| crystal | symmetry | case | method | electron affinity χ [eV] |
|---|---|---|---|---|
| Ag2CdGeSeTe3 | Cm | (010) surface, 8.8 Å film | hybrid DFT (HSE06) | 4.32 |
| CuPbAsO4 | P-1 | (010) surface, 11.4 Å film | DFT (r2SCAN) | 3.36 |
| LiGaSi2O6 | C2/c | (001) surface, 5.0 Å film | DFT (PBEsol) | 4.42 |
| AgP3O8 | C2/m | (110) surface, 4.1 Å film | DFT (r2SCAN) | 3.43 |
| SrPb$_2$O$_2$Cl$_2$ | No. 12 | nanosheet, 2-layer | DFT (r2SCAN) | 3.14 |
| CsRbPdSe$_2$ | No. 44 | (010) facet, thickness t = 15.2 Å | hybrid DFT (HSE06) | 3.05 |
| ScAg$_2$InO$_4$ | No. 164 | (11$\bar{2}$0) facet, thickness t = 8.1 Å | DFT-LDA | 4.34 |
| VMoO$_5$ | No. 8 | (010) facet, thickness t = 3.7 Å | hybrid DFT (HSE06) | 4.78 |